Al vacancy with 2 added H atoms near the amorphous Al₂O₃/amorphous InGaZnO₄ interface, 1.8 angstroms inside the Al₂O₃ (amorphous) from interface 1
functional: DFT (r2SCAN)
remark: one site in one model; includes a wider rearrangement of the stack; not checked against measurements
passivation energy with respect to molecular H₂ for EF at midgap of amorphous InGaZnO₄ (exothermic < 0): -4.95 eV